Computed values

- low-density a-InGaZnO₄ model with ρ = 4.75 g·cm⁻³, O atom (bonded to 2 Ga and 1 Zn; 3.02 Å from the defect) at an O vacancy holding two H (charge +2; as one H on metal and a hydroxyl; the missing O was bonded to 2 In and 1 Ga; nearest metals Ga at 1.7 Å, In at 2.0 Å, In at 2.4 Å, Ga at 3.3 Å and Zn at 3.8 Å): HSE06 on r²SCAN geometries (remark: such values missed their lab check; a learned potential made the glass) electric quadrupole coupling constant C_Q of the O-17 nucleus 5.85 MHz